Q: What does r²SCAN+rVV10 give for O12Te3W (P-1) (partner: Ag(001), face: (1 1 0))?
A: The DFT (r2SCAN+rVV10) work of adhesion to the silver (001) surface is 2.01 J/m^2, the ratio of work of adhesion to work of cohesion for the interface with Ag(001) (DFT, r2SCAN+rVV10) is 0.79 and the interfacial energy γ with the silver (001) surface calculated using r2SCAN+rVV10 is 0.75 J/m^2.

Q: What does r²SCAN+rVV10 give for Ge2O7Si2 (C2/c) (partner: Ag(001), face: (0 0 1))?
A: The DFT (r2SCAN+rVV10) work of adhesion to the silver (001) surface is 1.82 J/m^2, the ratio of work of adhesion to work of cohesion for the interface with Ag(001) (DFT, r2SCAN+rVV10) is 0.71 and the interfacial energy γ with the silver (001) surface calculated using r2SCAN+rVV10 is 0.88 J/m^2.

Q: What does r²SCAN+rVV10 give for GaN4TaZn2 (Pmn2_1) (partner: Ag(001), face: (2 1 0))?
A: The DFT (r2SCAN+rVV10) work of adhesion to the silver (001) surface is 1.75 J/m^2, the ratio of work of adhesion to work of cohesion for the interface with Ag(001) (DFT, r2SCAN+rVV10) is 0.68 and the interfacial energy γ with the silver (001) surface calculated using r2SCAN+rVV10 is 1.60 J/m^2.

Task: estimate the r²SCAN+rVV10 result for thortveitite-type O7V2Zn2 (partner: Ag(001)).
Answer: DFT (r2SCAN+rVV10) work of adhesion to the silver (001) surface 0.73 J/m^2, ratio of work of adhesion to work of cohesion for the interface with Ag(001) (DFT, r2SCAN+rVV10) 0.29 and interfacial energy γ with the silver (001) surface calculated using r2SCAN+rVV10 1.22 J/m^2

Task: estimate the r²SCAN+rVV10 result for Mg3S4 (P-3m1) (partner: Ag(001)).
Answer: DFT (r2SCAN+rVV10) work of adhesion to the silver (001) surface 0.79 J/m^2, ratio of work of adhesion to work of cohesion for the interface with Ag(001) (DFT, r2SCAN+rVV10) 0.31 and interfacial energy γ with the silver (001) surface calculated using r2SCAN+rVV10 1.04 J/m^2

Task: estimate the r²SCAN+rVV10 result for B2F4 (P2_1/c) (remark: relaxed again to a b axis 12% shorter than its try's).
Answer: DFT (r2SCAN+rVV10) work of adhesion to the silver (001) surface 0.17 J/m^2, interfacial energy γ with the silver (001) surface calculated using r2SCAN+rVV10 1.27 J/m^2 and ratio of work of adhesion to work of cohesion for the interface with Ag(001) (DFT, r2SCAN+rVV10) 0.07

Q: What does r²SCAN+rVV10 give for cubic spinel O4SiZn2 (partner: Ag(001))?
A: The DFT (r2SCAN+rVV10) work of adhesion to the silver (001) surface is 0.95 J/m^2, the ratio of work of adhesion to work of cohesion for the interface with Ag(001) (DFT, r2SCAN+rVV10) is 0.37 and the interfacial energy γ with the silver (001) surface calculated using r2SCAN+rVV10 is 1.57 J/m^2.

Q: What does r²SCAN+rVV10 give for MgS (F-43m)?
A: The DFT (r2SCAN+rVV10) work of adhesion to the silver (001) surface is 0.75 J/m^2, the interfacial energy γ with the silver (001) surface calculated using r2SCAN+rVV10 is 1.30 J/m^2 and the ratio of work of adhesion to work of cohesion for the interface with Ag(001) (DFT, r2SCAN+rVV10) is 0.29.